{"formula": "dissociative attachment process e + RuF2Cl → Cl + RuF2⁻ in the gas phase", "xc": "CCSD(T)//ωB97X-D3(BJ)", "remark": "not checked against measurements", "thermochemical threshold energy at 0 K [eV]": 0.34}
{"formula": "gas-phase dissociative electron attachment e⁻ + Ru(cod)(CO) → Ru(CO)⁻ + cod", "case": "cod: 1,5-cyclooctadiene", "xc": "r²SCAN-D4//ωB97X-D3(BJ)", "remark": "not checked against measurements", "thermochemical threshold energy at 0 K [eV]": 1.72}
{"formula": "gas-phase dissociative electron attachment e⁻ + TeH(NHMe) → Te(NHMe)⁻ + H", "xc": "PBE0-D3(BJ)//ωB97X-D3(BJ)", "remark": "not checked against measurements", "thermochemical threshold energy at 0 K [eV]": 0.97}
{"formula": "dissociation of an isolated SeHI molecule into SeI and H⁻ upon capture of a free electron", "xc": "r²SCAN-D4//ωB97X-D3(BJ)", "remark": "not checked against measurements", "thermochemical threshold energy at 0 K [eV]": 2.17}
{"formula": "e + SiH(C2H3) → SiH⁻ + C2H3 (dissociative attachment, gas phase)", "xc": "ωB97M-V//ωB97X-D3(BJ)", "remark": "not checked against measurements", "thermochemical threshold energy at 0 K [eV]": 2.54}
{"formula": "dissociative attachment process e + SeF2 → F + SeF⁻ in the gas phase", "xc": "ωB97M-V//ωB97X-D3(BJ)", "remark": "not checked against measurements", "thermochemical threshold energy at 0 K [eV]": 1.33}
{"formula": "dissociation of an isolated OsO2 molecule into OsO and O⁻ upon capture of a free electron", "xc": "PBE0-D3(BJ)//ωB97X-D3(BJ)", "remark": "not checked against measurements; a ground state's spin is unsure; lacks the spin-orbit correction", "thermochemical threshold energy at 0 K [eV]": 5.08}
{"formula": "gas-phase dissociative electron attachment e⁻ + hfac → CF3CCHC(O)CF3⁻ + O", "case": "parent molecule: the neutral radical of the hexafluoroacetylacetonato ligand", "xc": "r²SCAN-D4//ωB97X-D3(BJ)", "remark": "not checked against measurements", "thermochemical threshold energy at 0 K [eV]": 2.53}